Ti13Ge3 (space group Pmm2, No. 25)
functional: r2SCAN meta-GGA
electronic DOS at the Fermi energy: 0.80 per eV per atom